First-principles data

HSE gives hexagonal Rh2Ta (space group P63/mmc) an E_form of -0.70 eV/atom.